DFT results

| Compound | Space group | System | Theory | Result | expt. |
|---|---|---|---|---|---|
| PtZnIn | F-43m | (110) surface, 6.5 Å film | GGA-PBEsol | work function 4.33 eV | - |
| SiGe | P21/m | - | MS2 | theoretical widest gap near the Fermi level 0.849 eV; theoretical gap between filled and empty levels 0.849 eV | Si0.5Ge0.5 (alloy, amorphous): optical gap = 1.43 eV (film, hydrogenated a-Si,Ge:H, about 50 at.% Ge, magnetron sputtered, Tauc plot) |
| Ge2BiSbSe5 | Cm | neutral Bi-on-Ge antisite defect (site 1 of 2), 36-atom cell, from the pure elements | r²SCAN | formation energy -0.05 eV | - |
| iron nickel germanide FeNi6Ge | P4/mmm | - | r²SCAN+rVV10 | density of states within about 0.4 eV of the Fermi level 0.568 states/eV per atom; spin polarisation near the Fermi level -46.27 %; largest spin moment on one atom 3.255 μB | - |